Simulation summary

Compound & System & Theory & Remark & NQCC C_Q for ¹⁷O [MHz] & Electric field gradient asymmetry parameter \\
\hline
amorphous InGaZnO4 (cooled at 3 K/ps) & O atom (bonded to 1 In and 2 Ga; to 1 In, 2 Ga and 1 Zn without the defect; 3.01 Å from the defect) at an O vacancy (charge 0; the missing O was bonded to 1 In, 1 Ga and 2 Zn; nearest metals In at 1.5 Å, Ga at 1.8 Å, Zn at 2.2 Å, Zn at 2.7 Å and Ga at 3.5 Å) & r2SCAN & such values missed their lab check; a learned potential made the glass; includes a lasting rearrangement of the glass & -3.21 & 0.68 \\